Computed values

formula  case  method  remark  C-O separation at the saddle point for the dissociating bond [Å]  magnitude of the TS imaginary frequency with the slab atoms held fixed [cm⁻¹]  transition-state net Bader charge of the adsorbate [e]  zero-point energy correction to the forward activation energy [eV]
surface reaction HCHO_ads → CH2_ads + O_ads on single-crystal Mo(321)  -  rev-vdW-DF2  -  1.71  480  -1.24  -0.06
loss of one O atom from adsorbed CH2C(C)C(C)CH2O to the Ru(0001) surface, leaving CH2C(C)C(C)CH2* and O*, at an oxygen precoverage of 11.8 atoms per nm²  supercell area of 1.02 nm²  rev-vdW-DF2  -  1.86  497  -1.03  -0.08
elementary step COH* + * → OH* + C* on Cu(111)  -  rev-vdW-DF2  -  2.37  179  -0.99  -0.07
CH3OH* → CH3* + OH* on Rh(211)  -  rev-vdW-DF2  a lower path, on which other bonds change too, may exist  2.05  521  -0.18  -0.14
the reaction CH3O* → CH3* + O* on Ir(211)  -  rev-vdW-DF2  -  1.86  626  -0.45  -0.10
formation of CH* and OH* from CHOH* on (10-11)-oriented hexagonal MoSi2 with a terminating Si layer  -  rev-vdW-DF2  -  1.84  324  -1.38  -0.06
surface reaction CO2_ads → CO_ads + O_ads on single-crystal W(110)  -  rev-vdW-DF2  -  1.69  376  -1.53  -0.04